Simulation summary

| Crystal | Case | Functional | Remark | Zr 3d core-level binding energy shift, referenced to the mean line inside orthorhombic Hf0.5Zr0.5O2 without the defect [eV] |
|---|---|---|---|---|
| o-Hf0.5Zr0.5O2(100) on a-SiO2 | Zr atom (bonded to 1 N at 2.02 Å and 7 O at 2.12 to 2.54 Å; bonded to the added N; 1.4 Å into the orthorhombic Hf0.5Zr0.5O2 from the interface) at an O vacancy with added N (charge +1; 0.6 Å into the orthorhombic Hf0.5Zr0.5O2 from the interface) in a stack | r²SCAN ΔSCF on HSE06 geometries | atoms' shifts narrowly missed their lab check; one small model of the interface; the alloy is an ordered stand-in; includes a wider rearrangement of the stack | -0.28 |